Computed values

Compound & System & Theory & Remark & Result \\
\hline
otherwise clean Si(001)-2×1 & band of the Ge-Cl stretch of Cl bonded to Ge (one mode per cell) at the reacting site before the step H* + Cl* → HCl(g) (at the two atoms of one dimer (Si-H and Ge-Cl)), 2.4 nm² cell & rev-vdW-DF2 & not checked against measurements & IIR per cell (E ⊥ surface) 15 km/mol \\
α-cristobalite SiO2(101) with 4.9 single silanols per nm² & band of the C-O stretch of CO bonded to Mo (the higher in wavenumber of 2 such; one mode per cell) at the reacting site after the step Mo(CO)6 → Mo(CO)5* + CO, 1.6 nm² cell & DFT (PBEsol) & not checked against measurements; the product may have lower forms; rough, from few k-points & in-plane IR intensity per cell (x + y) 11 km/mol \\
β-Si3N4(0001) with 6.0 NH2 and 6.0 NH per nm² & band of the symmetric N-H stretch of hydrogen-bonded NH2 bonded to Si (one mode per cell) at the reacting site after the step N-H* + Hf(MeCp)2Me(OMe) → N-Hf(MeCp)2(OMe)* + CH4, 1.5 nm² cell & rev-vdW-DF2 & not checked against measurements; the product may have lower forms & IIR per cell (E ⊥ surface) 0.3 km/mol \\
hydroxylated alpha-Al₂O₃ (0001) carrying 15.3 × 10¹⁴ bridging OH/cm² & band of the O-H stretch of OH bonded to two Al (the lower in wavenumber of 2 such; one mode per cell) at the reacting site before the step O-H* + O-HfCl3* → (O)2HfCl2* + HCl (earlier: HfCl4 binds at O-H and loses Cl as HCl), in-plane cell area of 1.4 nm² & rev-vdW-DF2 & not checked against measurements & IIR per cell (E ⊥ surface) 9.1 km/mol \\